Cu5 Se4 Zn1 [P-4, No. 81] by r2SCAN meta-GGA => mean atomic volume 18 A^3/atom